Simulation summary

- SrZnNF [P4/nmm, No. 129], (100) slab, 7.3-Å-thick slab: DFT (PBEsol) average nearest-neighbor distance ⟨d_NN⟩ 2.154 Å, distance between the top and bottom atomic planes of the slab 7.543 Å, shortest interatomic contact 1.863 Å
- PbGeO4 [Cmmm], (010) surface, 6.9 Å film: DFT (PBE) average nearest-neighbor distance ⟨d_NN⟩ 1.990 Å, distance between the top and bottom atomic planes of the slab 6.173 Å, shortest interatomic contact 1.883 Å
- In3NAs2 [P3m1, No. 156], (11-20) slab, 4.0-Å-thick slab: DFT (PBEsol) average nearest-neighbor distance ⟨d_NN⟩ 2.328 Å, distance between the top and bottom atomic planes of the slab 3.046 Å, shortest interatomic contact 2.069 Å
- orthorhombic tridymite (silica) [C222_1, No. 20], (110) slab, 4.4-Å-thick slab: DFT (PBEsol) average nearest-neighbor distance ⟨d_NN⟩ 1.633 Å, distance between the top and bottom atomic planes of the slab 2.270 Å, shortest interatomic contact 1.613 Å
- NbWS2Te2 [Cm, No. 8], freestanding sheet, number of layers: 2: r²SCAN+D3(BJ) average nearest-neighbor distance ⟨d_NN⟩ 2.525 Å, thickness excluding van der Waals radii 9.830 Å, mean interlayer distance 6.447 Å
- indium monotelluride (InTe) [P6_3/mmc, No. 194], freestanding sheet, number of layers: 3: PBE+D3(BJ) average nearest-neighbor distance ⟨d_NN⟩ 2.825 Å, thickness excluding van der Waals radii 23.15 Å, mean interlayer distance 8.772 Å
- PdCoO2 delafossite, (11-20) slab, 8.4-Å-thick slab: DFT (PBEsol) average nearest-neighbor distance ⟨d_NN⟩ 1.885 Å, distance between the top and bottom atomic planes of the slab 7.019 Å, shortest interatomic contact 1.806 Å
- chalcopyrite-type zinc germanium phosphide, (110) slab, 7.8-Å-thick slab: DFT (PBE) average nearest-neighbor distance ⟨d_NN⟩ 2.320 Å, distance between the top and bottom atomic planes of the slab 6.505 Å, shortest interatomic contact 2.243 Å
- tungsten mononitride (WN) [P6_3mc, No. 186], (10-10) slab, 7.6-Å-thick slab: DFT (PBE) average nearest-neighbor distance ⟨d_NN⟩ 1.986 Å, distance between the top and bottom atomic planes of the slab 5.981 Å, shortest interatomic contact 1.929 Å
- intermetallic NbMo [Cmmm, No. 65], (100) slab, 4.8-Å-thick slab: DFT (PBEsol) average nearest-neighbor distance ⟨d_NN⟩ 2.648 Å, distance between the top and bottom atomic planes of the slab 2.928 Å, shortest interatomic contact 2.627 Å
- sphalerite-type cadmium selenide, (110) slab, 6.5-Å-thick slab: DFT (PBEsol) average nearest-neighbor distance ⟨d_NN⟩ 2.593 Å, distance between the top and bottom atomic planes of the slab 4.650 Å, shortest interatomic contact 2.576 Å
- alpha-quartz germanium dioxide, (0001) slab, 7.6-Å-thick slab: DFT (PBEsol) average nearest-neighbor distance ⟨d_NN⟩ 1.759 Å, distance between the top and bottom atomic planes of the slab 5.552 Å, shortest interatomic contact 1.729 Å